Calculated properties

An Os atom occupying a Si lattice site (Os_Si) in 4H-silicon carbide (4H polytype, charge +1, spin 1/2, on the quasi-cubic site of Si, about Cs symmetry, nucleus: C with 3 Si at 1.90 Å and 1 Os at 1.97 Å, 1.97 Å from the atom with the most spin) was studied in HSE06, where its ¹³C isotropic hyperfine parameter a_iso equals -10.0 MHz, its ¹³C anisotropic hyperfine parameter b (A∥ = a + 2b) equals 3.39 MHz, its N↑ − N↓ in the atom's Voronoi cell equals 0.024 electrons, its s-orbital spin population in the atom's PAW sphere equals -0.001 electrons and its p-projected spin magnetization within the atom's PAW sphere equals 0.005 electrons.
S on C's site next to a vacancy of C in C in Fd-3m (charge -1, spin 1/2, about D3d symmetry, nucleus: C with 4 C at 1.54 to 1.55 Å, 5.67 Å from the atom with the most spin, mean of 6 alike) was studied in r2SCAN on HSE06 geometries (remark: in a test radical the isotropic part was over 25% off the all-electron value), where its ¹³C isotropic hyperfine parameter a_iso equals 6.34 MHz and its ¹³C anisotropic hyperfine parameter b (A∥ = a + 2b) equals 0.55 MHz.